First-principles data

With r2SCAN meta-GGA, we obtain for Y2RhGe3 in Pmm2 a mean Bader basin volume (Y) of 15.8 Å³, a mean Bader basin volume (Rh) of 23.6 Å³ and a mean Bader basin volume (Ge) of 22.6 Å³.

Calculations on the Hf-Co compound HfCo in Cmcm with r2SCAN meta-GGA yield a mean Bader basin volume (Hf) of 14.1 Å³ and a mean Bader basin volume (Co) of 17.6 Å³.

Calculations on the Sr-Pt-Ag-Bi compound Sr2Pt3AgBi4 in P-4m2 with r2SCAN+rVV10 yield a mean Bader basin volume (Sr) of 20.7 Å³, a mean Bader basin volume (Pt) of 28.2 Å³, a mean Bader basin volume (Ag) of 22.2 Å³ and a mean Bader basin volume (Bi) of 27.3 Å³.

Calculations on the Ba-Mg-In compound BaMgIn in C2/m with r2SCAN meta-GGA yield a mean Bader basin volume (Ba) of 32.3 Å³, a mean Bader basin volume (Mg) of 20.6 Å³ and a mean Bader basin volume (In) of 48.7 Å³.

With r2SCAN meta-GGA, we obtain for DyRhGe2 (dysprosium rhodium germanide) in Immm a mean Bader basin volume (Dy) of 16.6 Å³, a mean Bader basin volume (Rh) of 19.9 Å³ and a mean Bader basin volume (Ge) of 19.1 Å³.

Calculations on NaCl-type DyS with r2SCAN meta-GGA yield a mean Bader basin volume (Dy) of 16.2 Å³ and a mean Bader basin volume (S) of 25.4 Å³.

With r2SCAN meta-GGA, we obtain for the La-Ru-Rh compound La4RuRh in C2/c a mean Bader basin volume (La) of 30.4 Å³, a mean Bader basin volume (Ru) of 32.4 Å³ and a mean Bader basin volume (Rh) of 32.4 Å³.

Calculations on ScHfZr2As4 in P2/m with r2SCAN meta-GGA yield a mean Bader basin volume (Sc) of 10.9 Å³, a mean Bader basin volume (Hf) of 14.2 Å³, a mean Bader basin volume (Zr) of 14.5 Å³ and a mean Bader basin volume (As) of 26.7 Å³.

Calculations on Cs7Au4F (cesium gold fluoride) in C2/m with r2SCAN meta-GGA yield a mean Bader basin volume (Cs) of 43.4 Å³, a mean Bader basin volume (Au) of 51.0 Å³ and a mean Bader basin volume (F) of 21.4 Å³.

Calculations on the La-Ni-Cu compound La6Ni2Cu in Immm with r2SCAN meta-GGA yield a mean Bader basin volume (La) of 29.1 Å³, a mean Bader basin volume (Ni) of 22.6 Å³ and a mean Bader basin volume (Cu) of 32.0 Å³.

Calculations on the V-Ir-Pt compound V12IrPt3 in Pmmm with r2SCAN meta-GGA yield a mean Bader basin volume (V) of 10.7 Å³, a mean Bader basin volume (Ir) of 22.7 Å³ and a mean Bader basin volume (Pt) of 22.5 Å³.

Calculations on the Pt-Ni-Al compound Pt2NiAl in P4/mmm with r2SCAN meta-GGA yield a mean Bader basin volume (Pt) of 19.3 Å³, a mean Bader basin volume (Ni) of 10.6 Å³ and a mean Bader basin volume (Al) of 4.9 Å³.

With r2SCAN+rVV10, we obtain for C12H16BrFN2Pd in P-1 a mean Bader basin volume (N) of 14.6 Å³, a mean Bader basin volume (H) of 6.4 Å³, a mean Bader basin volume (Pd) of 22.1 Å³, a mean Bader basin volume (C) of 10.0 Å³, a mean Bader basin volume (Br) of 38.7 Å³ and a mean Bader basin volume (F) of 16.7 Å³.

Calculations on Sc2MgInC (scandium magnesium indium carbide) in P4/mmm with r2SCAN meta-GGA yield a mean Bader basin volume (Sc) of 11.9 Å³, a mean Bader basin volume (Mg) of 6.2 Å³, a mean Bader basin volume (In) of 41.0 Å³ and a mean Bader basin volume (C) of 20.7 Å³.

With r2SCAN+U, we obtain for Co3O16Te2Ti3 in Cm a mean Bader basin volume (Co) of 8.5 Å³, a mean Bader basin volume (Ti) of 6.9 Å³, a mean Bader basin volume (Te) of 8.6 Å³ and a mean Bader basin volume (O) of 13.5 Å³.

Calculations on NiAlF5 (nickel aluminum fluoride) in Immm with r2SCAN+U yield a mean Bader basin volume (Ni) of 9.5 Å³, a mean Bader basin volume (Al) of 2.9 Å³ and a mean Bader basin volume (F) of 13.4 Å³.